First-principles data

Within GGA-PBEsol, Ti3Cr5 in Cmmm is found to have a volumetric mass density of 6.580 g/cm3, a mean distance to the closest neighbouring atom of 2.512 angstrom, an a of 5.892 angstrom, a unit-cell parameter b of 8.363 angstrom, a c of 4.134 angstrom and a mean distance between the titanium site and the 8 closest atoms of 2.558 angstrom.
Within vdW-DF3-opt2, MgPb2ZnTe4 in Pmm2 is found to have a volume per atom of 38.4 Å3/atom.
cubic rhenium trioxide in Pm-3m was studied in LDA, where its density of states within about 0.4 eV of the Fermi energy equals 0.222 states/eV per atom.
C18H12N4 in P-1 (under 2 GPa pressure) was studied in r2SCAN+D3(BJ), where its electron effective mass m* equals 0.75 m_0.
Within HSEsol, Y4Al5Zn in Amm2 (uniaxial [100] strain of +1%) is found to have a calculated energy band gap of 0.00 eV.
Within LDA, VWS2Se2 in P-3m1 is found to have a net magnetization of 0.03 μB/atom.
Within r2SCAN+D3(BJ), IrCuAl2 in Cmme (-2.4% uniaxial strain along [010]) is found to have a density of states within about 0.2 eV of the Fermi energy of 0.079 states/eV per atom, a total energy per atom referenced to zero strain of 7.782 meV per atom and a uniaxial tensile stress (negative in compression) of -7.973 GPa.
Within PBEsol+SOC, Ti2WMn3 in P4/mmm is found to have a calculated energy band gap of 0.00 eV.
Within GGA-PBEsol, Ti4InN3 in P63/mmc is found to have an incompressibility of 203 GPa.
sodium selenate in Cmcm (uniaxial ε_[010] = +1.5%, ε⊥ = 0) was studied in r²SCAN, where its electron effective mass m* equals 0.56 m_0.
Within MS1, Ti2TaNbCo12 in P4/mmm (uniaxial [100] strain of -0.8%) is found to have a density of states within about 0.4 eV of the Fermi energy of 0.634 states/eV per atom.
Co2TiSi2 in I4/mmm was studied in PET-OMat-S (machine-learned potential), where its volume per atom equals 12.9 Å3/atom.
MnPtCu2 in P4/mmm (under 2.5 GPa pressure) was studied in PBEsol+DMFT, where its largest local d moment surviving at long times in the paramagnet equals 3.805 μ_B and its maximum equal-time d-shell moment equals 3.909 μ_B.
Within HSE, BaTiS4 in C2/c (-1% biaxial strain parallel to (100)) is found to have a calculated lowest direct band-gap energy E_dir of 2.471 eV.
Ba2RuPbS6 in P4/mmm (under 2 GPa pressure) was studied in mBEEF, where its net magnetization equals 0.31 μB/atom.
CoFe3Ni4 in P4/mmm (+1.5% shear, axes [100] and [001]) was studied in SOGGA, where its net magnetization equals 1.48 μB/atom.
Zr3Cu4SiGe in P-6 was studied in PET-OMAD-S (machine-learned potential), where its C44 equals 101.0 GPa, its polycrystalline Poisson's ratio ν (Hill average) equals 0.277, its speed of sound (longitudinal, polycrystalline) equals 5.500 km s⁻¹, its speed of sound (shear waves, polycrystal) equals 3.053 km s⁻¹ and its ΘD (elastic) equals 408.0 K.
Within PET-MAD-S 1.6 (machine-learned potential), SrCaPt6In4 in P6/mmm is found to have an enthalpy of formation of -0.71 eV/atom.
Within r²SCAN, Mg4In4Sn in Cm is found to have an enthalpy of formation of -0.08 eV/atom.
Cu3Se2 in R32 (in the Pd3Se2 lattice) was studied in optB86b-vdW, where its density of states within about 0.2 eV of the Fermi energy equals 0.992 states/eV per atom.
Mo4W5 in C2/m was studied in PET-OMat-S (machine-learned potential), where its enthalpy of formation equals -0.01 eV/atom.
Within N12, Hf3Mo2C3N2 in I4/mmm is found to have an enthalpy of formation of -0.85 eV/atom.
Within GGA-PBEsol, MnPtAl in P63/mmc is found to have a calculated energy band gap of 0.00 eV.
Within r²SCAN, MoWTl2O8 in Immm is found to have a calculated energy band gap of 0.00 eV.